DFT results

Formula; Symmetry; Case; Functional; Remark; Result
Hf2Zr2S3Se5; P3m1; +1.5% equibiaxial strain in (0001); rVV10; -; softest optical mode frequency at q = 0 (negative if unstable) 15.46 cm-1
Sn5CdS6; C2/m; -; PET-OMAD-S (machine-learned potential); -; heat of formation -0.47 eV atom⁻¹
Co4HfNbSi4; Cmmm; -; DFT-r2SCAN; -; heat of formation -0.60 eV atom⁻¹
Ca2CdAs2; Cmc21; -; DFT-r2SCAN; -; heat of formation -1.12 eV atom⁻¹
BeCuF4; P21/c; -; DFT-r2SCAN; -; net spin moment 0.17 μB/atom
La2PtGe3; Pmm2; -; DFT-HSE06; -; electronic density of states near the Fermi level (within about 0.4 eV) 0.352 states/eV per atom
Na2Li2Zn2SeS3; Cm; -; DFT-PBEsol; -; "average distance from Se to its 4 nearest neighbors 2.421 angstrom; average distance from S to its 4 nearest neighbors 2.407 angstrom"
NbV2Au3; P4/mmm; -; DFT-r2SCAN; -; cell volume per atom 15.9 Å3/atom
B2NP; R3m; -; PET-OMat-S (machine-learned potential); -; cell volume per atom 8.8 Å3/atom
SrIr3B2; P6/mmm; lattice parameters set to BaIr3B2 values; PET-OMat-S (machine-learned potential); without LO-TO splitting; top zone-centre optical mode 603 cm-1
Ba2TaNO3; Cmcm; -; WC; doubtful; average electron effective mass 0.27 m₀
MgBeGe2P4; I-4; -2% biaxial strain in the (110) plane; DFT-HSE06; -; cell volume per atom 19.1 Å3/atom